MgZnSi2O6 in Cm, in the MgZnGe2O6 lattice by PBEsol -> mean nearest-neighbour distance 1.737 Å, average Si-site bond length (4 nearest neighbors) 1.690 Å
Tl2MoO6 in P-31m, on the lattice of In2MoO6 by PBEsol -> mean nearest-neighbour distance 1.959 Å, average Tl-site bond length (6 nearest neighbors) 2.193 Å
yttrium scandium indium nitride YSc2InN4 in P2/m, +1% uniaxial deformation along [001], cell otherwise fixed by PBE -> mean nearest-neighbour distance 2.307 Å, shortest In–X distance (X in the first shell) 2.377 Å, d_max from In to its first coordination shell 2.445 Å
SnSb2Te4, sheet, -1.5% biaxial strain in its plane by PBEsol -> mean nearest-neighbour distance 3.022 Å, vertical height h between the lowest and highest atoms 11.17 Å, shortest Sn–X distance (X in the first shell) 3.098 Å, d_max from Sn to its first coordination shell 3.098 Å
titanium selenide TiSe2 in P4_2/nmc, in the ZrSe2 lattice by PBEsol -> mean nearest-neighbour distance 2.612 Å, average Ti-site bond length (8 nearest neighbors) 2.851 Å
gallium arsenide GaAs in P6_3mc, in the GaP lattice by PBEsol -> mean nearest-neighbour distance 2.353 Å, average As-site bond length (4 nearest neighbors) 2.355 Å
ordered Mg0.5Zn0.5F2 in P-42_1m, +2% biaxial strain in (001), no Poisson relaxation by PBE -> mean nearest-neighbour distance 2.044 Å, shortest Mg–X distance (X in the first shell) 2.036 Å, d_max from Mg to its first coordination shell 2.075 Å
AsTaF8 in Cmmm, in the SbTaF8 lattice by PBE+D3(BJ) -> mean nearest-neighbour distance 1.905 Å, average As-site bond length (2 nearest neighbors) 1.843 Å
CdZnO2 in Cm, +2.25% shear strain between [010] and [100] by r2SCAN -> mean nearest-neighbour distance 2.042 Å, shortest Cd–X distance (X in the first shell) 2.160 Å, d_max from Cd to its first coordination shell 2.236 Å
SrGeCl4 in P4/nmm, in the BaGeCl4 lattice by rev-vdW-DF2 -> mean nearest-neighbour distance 2.690 Å, average Sr-site bond length (13 nearest neighbors) 3.454 Å
NbMoS2Se2 in P-6m2, +3% biaxial strain in the (0001) plane, other dimensions held by rev-vdW-DF2 -> mean nearest-neighbour distance 2.531 Å, shortest Nb–X distance (X in the first shell) 2.500 Å, d_max from Nb to its first coordination shell 2.500 Å
intermetallic Co2Ag3Cu11 in P3m1, -2.4% uniaxial deformation along [0001], cell otherwise fixed by LDA -> mean nearest-neighbour distance 2.471 Å, shortest Cu–X distance (X in the first shell) 2.423 Å, d_max from Cu to its first coordination shell 2.650 Å